Computed values

When Na3WO4Cl [P4/nmm] (on the r2SCAN structure) is calculated with r²SCAN0, the calculated least direct gap is 7.39 eV.